HSEsol gives Sc2ZnCdSn2 [Amm2] a V/N of 20.6 Å^3/atom.